At the HSE03 level, a Ti3CuZn2(110) slab (P4/mmm) (film 7.8 angstroms in thickness) shows a calculated band-gap energy of 0.0 eV.
At the HSE06 level, Bi at the Sn position (Bi_Sn) (site 2 of 3) in Pb3Sn3SSe5 (P3m1) (1/12 substitution) (remark: doubtful) shows a substitutional energy of 0.7 eV.
According to HSE06, a BaNi3P2(100) slab (C2/m) (film 13.2 angstroms in thickness) (remark: doubtful: it includes the strain energy of another functional's geometry) has a surface energy of 1.0 J/m².
According to PET-MAD-S 1.6 (machine-learned potential), Zr5Zn (P4/mmm) has an atomic volume of 22 Å³ per atom.
At the B1WC level, CsKNa2Mg4Bi4 (I4mm) shows a calculated band-gap energy of 0.9 eV.
At the PBEsol level, Si substituting for Sb in Al5NAs3Sb (P1) (1 in 4) shows an a-axis lattice constant of 3.793 Å, a cell parameter along the b axis of 5.451 Å, a c-axis length of 10.37 Å, an average bond length at the dopant site (4 nearest neighbors) of 2.457 Å and a relative change in mean atomic volume of -1.502 %.
According to r2SCAN, a RuRh3(110) slab (P4/mmm) (film 5.7 angstroms in thickness) has an electronic DOS in a window of about ±0.2 eV centered on the Fermi energy of 1.413 states/eV per atom.
According to HSEsol, a MgPdGa(100) slab (Pnma) (film 8.7 angstroms in thickness) (remark: doubtful: it includes the strain energy of another functional's geometry) has a surface energy of 1.3 J/m².
According to r²SCAN+rVV10, ZnMoF6 (R-3) has an enthalpy of formation of -2.7 eV per atom.
According to vdW-DF2, the (100) surface of Y2Sc3GaN6 (C2/m) (20.6 Å film) has a calculated band-gap energy of 0.4 eV.
At the MS1 level, P substituting for Ge in thortveitite-type Sc2Ge2O7 (C2/m) (1 in 6) shows a total spin magnetic moment of the cell of 1 Bohr magnetons and a largest single-site spin moment (m_max) of 0.312 Bohr magnetons.
At the r2SCAN level, Si4C (I41/amd) shows an atomic volume of 16 Å³ per atom.
According to r2SCAN, a Ba2YS3(10-10) slab (P-3m1) (film 14.4 angstroms in thickness) has an electronic DOS in a window of about ±0.2 eV centered on the Fermi energy of 0.291 states/eV per atom.
According to optB86b-vdW, a 2D form of Hf2TiSe4Te2 (C2/m) (1 ML) has an electronic DOS in a window of about ±0.2 eV centered on the Fermi energy of 0.284 states/eV per atom.
According to MGGAC, Nb3Te4 (P6_3/m) has an electronic DOS in a window of about ±0.4 eV centered on the Fermi energy of 0.398 states/eV per atom.
At the rMS-RPBEl level, pentaniobium trisilicide (P6_3/mcm) shows an electronic DOS in a window of about ±0.4 eV centered on the Fermi energy of 0.684 states/eV per atom.